Simulation summary

TaNi₃Pd₃Al [Fmm2] | SOGGA (remark: doubtful: it includes the strain energy of another functional's geometry) | energy of mixing from TaPd6Al and TaNi6Al in the P4/mmm structure: 45.77 meV/atom